When triclinic Na₂CuHgF₈ (P-1, no. 2) is calculated with DFT-r2SCAN, the effective mass of electrons is 7.10 m0.